Crystal	Symmetry	System	lab value	Method	Remark	Result
OsPt4	R-3m	(10-11) surface, 4.8 Å film	-	DFT (LDA)	-	density of states N(E) averaged over approximately EF ± 0.2 eV 1.278 states/eV per atom
TiZrC2	R-3m, No. 166	neutral point defect V_{Zr}, 28-atom cell, from the pure elements	-	PET-OMAD-S (machine-learned potential)	-	formation enthalpy 8.96 eV
ZrHfSe4	P-3m1, No. 164	point defect Br_{Se} (next to 3 Zr), under +1.5% of biaxial strain in the (0001) plane, 6.25% Br	-	DFT-HSE06	-	calculated maximum gap around the Fermi energy 0.823 eV; calculated E_gap (HOMO-LUMO) 0.000 eV
WMoS3Se	P3m1	Re substituting for Mo, 1 in 4	-	DFT-r2SCAN	doubtful: it includes the strain energy of another functional's geometry	substitutional energy 1.99 eV
HInO2	Pmn21, No. 31	(100) surface plane, 6.6 Å film	-	DFT-PBEsol	-	IP 6.76 eV
PdRuSi4	R-3m, No. 166	neutral point defect V_{Pd}, 24-atom cell, from the pure elements	-	rSCAN	doubtful: it includes the strain energy of another functional's geometry	formation enthalpy 1.90 eV
HgGeSb2	R3m, No. 160	-	-	DFT-PBEsol	-	density of states N(E) averaged over approximately EF ± 0.4 eV 0.350 states/eV per atom
H5As3O10	P-1	neutral O vacancy (site 2 of 5), 36-atom cell, from the pure elements	-	rev-vdW-DF2	-	formation enthalpy 2.79 eV
Al2Tl2P2SbAs	Pm, No. 6	-	-	DFT-PBEsol	-	mean atomic volume 26.2 Å³/atom
AlGa2NP2	Imm2, No. 44	(100) surface plane, 5.4 Å film	-	PW91	-	calculated bandgap energy 0.17 eV
CuI	P3m1, No. 156	2D sheet, 4 layers	-	PBE+D3(BJ)	-	electron effective mass 0.27 mₑ
InNbSi2	R3m	-	-	DFT-PBEsol	-	ΔHf 0.07 eV/atom
t-ZrO2	-	(100) surface plane, 5.4 Å film	ZrO2 (phase not stated): electron affinity = 2.5 eV	vdW-DF-cx	-	electron affinity χ 2.33 eV
bcc W	-	(110) surface plane, 8.9 Å film	W (Im-3m): mean surface energy = 2.8 J/m² (crystal-vapor)	spline MEAM (force field)	-	surface energy per unit area 2.92 J m-2
Nb2W2S3Se5	P3m1	neutral Se-on-S antisite (site 3 of 3), 36-atom cell	-	rev-vdW-DF2	doubtful	density of states N(E) averaged over approximately EF ± 0.4 eV 0.373 states/eV per atom
MoSSe	P63mc, No. 186	2D sheet, 1 layer	-	DFT (LDA)	doubtful	electron affinity χ 3.65 eV
GaInSe2	Cm, No. 8	2D sheet, 1 layer	-	PBE+D3(BJ)	doubtful	electron affinity χ 4.08 eV
wurtzite InN	P63mc	(10-10) surface, 6.1 Å film	InN (P63mc): electron affinity = 5.8 eV (approximate)	DFT-PBE	-	electron affinity χ 4.53 eV
chalcopyrite GaCuSe2	-	(110) surface plane, 7.9 Å film	-	DFT-PBEsol	-	IP 5.16 eV
GaInSSe	-	neutral point defect V_{S} in a sheet, 36-atom cell	-	HSEsol	doubtful	IP 5.89 eV
Ge3Si13	R3m	As substituting for Ge (site 3 of 3), 1 in 6	-	DFT-r2SCAN	-	unit cell dimension a 7.752 Å; lattice parameter c 18.92 Å; average of the 4 shortest interatomic distances from the doping site 2.445 Å; relative change in mean atomic volume -0.205 %
AlIn6	C2/m, No. 12	(100) surface plane, 11.7 Å film	-	DFT-PBE	-	mean nearest-neighbor separation 3.132 Å; geometric slab thickness excluding atomic radii 9.753 Å; minimum nearest-neighbour distance 3.012 Å
tetragonal BaO2	I4/mmm, No. 139	-	-	HSE06@PBE	-	calculated bandgap energy 3.95 eV
InTi3N4	Pm-3m, No. 221	point defect C_{N} (next to 6 Ti), 1 in 16	-	DFT-PBEsol	-	unit cell dimension a 4.338 Å; average of the 6 shortest interatomic distances from the doping site 2.130 Å; relative change in mean atomic volume 0.375 %